First-principles data

We ran PBEsol on the (0 0 1) surface of nickel vanadium sulfide NiV2S4 in C2/m (thickness t = 5.2 Å) and found that its specific surface energy is 1.6 J/m2. We ran HSE06 on the (10-10) surface of Ta2Ni3Zn intermetallic in P63/mmc (thickness t = 8.4 Å) and found that its electron work function is 4.3 eV.